amorphous SiO$_{2}$ with 4.1 OH/nm², band of the O-H stretch of weakly hydrogen-bonded OH bonded to Si (one mode per cell) at the reacting site before the step O-H* + O-Ru(C5H5)* → (O)2Ru* + CpH (earlier: RuCp2 binds at O-H and loses Cp as CpH), supercell cross-section 1.5 nm²; r2SCAN+rVV10 (remark: such values missed their lab check in r2SCAN+rVV10; one small patch, and a learned potential made the glass); harmonic vibrational wavenumber ν̃ 3766 cm⁻¹; harmonic band position after H → D exchange 2741 cm⁻¹